Computed values

Formula  Symmetry  Functional  Volume [Å³/atom]
ordered Hf₀.₂₅Ti₀.₂₅Zr₀.₅S₁.₅Se₀.₅  Cm, no. 8  HSE06+D3  22.9